With PET-OMat-S (machine-learned potential), we obtain for tetragonal Ba2VRuO6 (P4/mmm) (strained +3.6% in shear between [100] and [001]) a total energy per atom referenced to zero strain of 4.994 meV/atom and a shear stress component of 3.448 GPa.

With PET-OMat-S (machine-learned potential), we obtain for monoclinic MgZnO2 (Pm) (-0.5% equibiaxial strain in (001)) a total energy per atom referenced to zero strain of 0.533 meV/atom and a direction-averaged in-plane stress σip (positive for tension) of -1.719 GPa.

Calculations on monoclinic HfSeTe (P2/m) (uniaxial strain ∥ [100]: -1.2%) with PBE+D3(BJ) yield a total energy per atom referenced to zero strain of 0.567 meV/atom and a σ_uniaxial (tensile > 0) of -0.494 GPa.

With GGA-PBEsol, we obtain for monoclinic Pb2SnSeTe2 (Cm) (under biaxial strain of -2.25% in the (100) plane, other dimensions fixed) a total energy per atom referenced to zero strain of 10.62 meV/atom and a direction-averaged in-plane stress σip (positive for tension) of -2.517 GPa.

With rigid-ion Morse (force field), we obtain for tetragonal Sr2ZrSnO6 (I4/m) (-2.4% equibiaxial strain in (100)) a total energy per atom referenced to zero strain of 16.57 meV/atom and a direction-averaged in-plane stress σip (positive for tension) of -8.375 GPa.

Calculations on trigonal WMoS3Te (P3m1) (-1.5% equibiaxial strain in (0001)) with MACE-MPA-0+D3(BJ) (machine-learned potential) yield a total energy per atom referenced to zero strain of 7.342 meV/atom and a direction-averaged in-plane stress σip (positive for tension) of -4.219 GPa.

With EAM (force field), we obtain for orthorhombic WMo (Cmmm) (uniaxial strain ∥ [001]: -1.6%) a total energy per atom referenced to zero strain of 4.662 meV/atom and a σ_uniaxial (tensile > 0) of -5.857 GPa.

With TPSS, we obtain for tetragonal niobium arsenide (I41md) (ε = +3.6% along [001], all other strain components zero) a total energy per atom referenced to zero strain of 14.39 meV/atom and a σ_uniaxial (tensile > 0) of 7.179 GPa.

With rigid-ion Morse (force field), we obtain for monoclinic Sc2Ti2O7 (C2/m) (+0.75% equibiaxial strain in (010)) a total energy per atom referenced to zero strain of 0.873 meV/atom and a direction-averaged in-plane stress σip (positive for tension) of 1.404 GPa.

With SevenNet-l3i5 (machine-learned potential), we obtain for cubic Ba2ZrMoO6 (Fm-3m) (uniaxial strain ∥ [111]: -3.6%) a total energy per atom referenced to zero strain of 9.731 meV/atom and a σ_uniaxial (tensile > 0) of -5.837 GPa.

Calculations on clausthalite (lead selenide) (uniaxial strain ∥ [110]: +2%) with DFT-LDA yield a total energy per atom referenced to zero strain of 2.177 meV/atom and a σ_uniaxial (tensile > 0) of 1.295 GPa.

With SevenNet-0 (machine-learned potential), we obtain for orthorhombic Sr2HfTiO6 (Amm2) (uniaxial strain ∥ [010]: -3%) a total energy per atom referenced to zero strain of 8.271 meV/atom and a σ_uniaxial (tensile > 0) of -6.619 GPa.